Computed values

Cu3Si [C2/m], neutral Cu vacancy (site 2 of 3), 32-atom cell | r2SCAN meta-GGA | DOS within ~0.4 eV of EF 0.298 states/eV per atom
monoclinic ordered NbSe0.25S2.75 [No. 6] | vdW-DF-C09 | DOS within ~0.4 eV of EF 0.250 states/eV per atom
tetragonal FePt3 [No. 123], Ta on the Fe site, 1 in 8 | TASK | DOS within ~0.4 eV of EF 0.606 states/eV per atom | electron spin polarization in an energy window around EF -3.93 % | net magnetic moment of the simulation cell (spin only) 5.234 μB | maximum spin magnetic moment on a single atom 3.719 μB
Ti2InS [R3m] | TM | DOS within ~0.4 eV of EF 0.721 states/eV per atom